Computed values

Within GW (G₀W₀@PBE), tetragonal PbTiO3 (P4mm) is found to have a computed band gap of 3.8 eV.
Within PBEsol, tetragonal CoNiTa4 (P4/nmm) ((2,2) superlattice) is found to have a formation energy of 0.3 eV per atom.
A sheet of GeC (180°-twisted bilayer, C-on-Ge stacking) was studied in HSE06, where its ionization energy equals 5.3 eV.
Within PBE, Fe4NiPtB6 (Amm2) (1 + 1 superlattice) is found to have a volume of 8 Å³ per atom.
A sheet of Bi2Te3 (two stacked monolayers, same orientation, tellurium above deeper-lying tellurium) was studied in r2SCAN+rVV10, where its binding energy of the two layers equals 0.289 J/m².
trigonal ordered Cd0.5Hg0.5S (P3m1) ((2,2) superlattice) was studied in PBE, where its volume equals 26 Å³ per atom.
trigonal ordered W0.5Mo0.5SeS (P3m1) ((4,4) superlattice) was studied in PET-OMAD-S+D3(BJ) (machine-learned potential), where its volume equals 18 Å³ per atom.
trigonal Li4ZnFeO4 (P-3m1) ((1,1) superlattice) was studied in WC, where its magnetic moment equals 0.4 μB per atom.